Simulation summary

According to HSE, Sc$_5$Ga$_2$N$_7$ (space group C2/m, No. 12) has a lattice constant a of 9.931 Å, a lattice constant b of 4.444 Å, a lattice constant c of 6.918 Å, a density of 5.069 g/cm³, a mean distance to the nearest neighbour of 2.149 Å and a β of the conventional cell of 97.31 °.